## MoSSe bilayer undergoing AbA BcB → AbA CaC interlayer sliding, layers S-Mo-Se (lower) and Se-Mo-S (upper) counted from the bottom, under a vertical pressure of 4 GPa, sites lettered from the bottom, anions in capitals
optB86b-vdW results
remark: not checked against measurements; sensitive to the choice of valence shells
sliding barrier: 38.78 meV per unit cell
sliding barrier per area: 4.305 meV/Å²
peak interlayer shear stress: 1162 MPa

## untwisted (0°) bilayer GaS under in-plane interlayer translation from AbbA BccB to AbbA CaaC, under a vertical pressure of 4 GPa, sites lettered from the bottom, anions in capitals
rev-vdW-DF2 results
remark: not checked against measurements; this method probably binds layers somewhat too strongly
sliding barrier: 43.55 meV per unit cell
sliding barrier per area: 3.879 meV/Å²

## bilayer of α-In2Se3-type Al2Se3 (fourfold side down) on α-In2Se3-type Al2Se3 (fourfold side up) sliding from AcBbA BaAcB to AcBbA CbBaC stacking, sites lettered from the bottom, anions in capitals
optB86b-vdW results
remark: not checked against measurements; sensitive to the choice of valence shells; a change to the β form may be easier than sliding
sliding barrier (out of AcBbA CbBaC stacking): 16.05 meV per unit cell
sliding barrier per area (out of AcBbA CbBaC stacking): 1.310 meV/Å²
sliding barrier (out of AcBbA BaAcB stacking): 12.19 meV per unit cell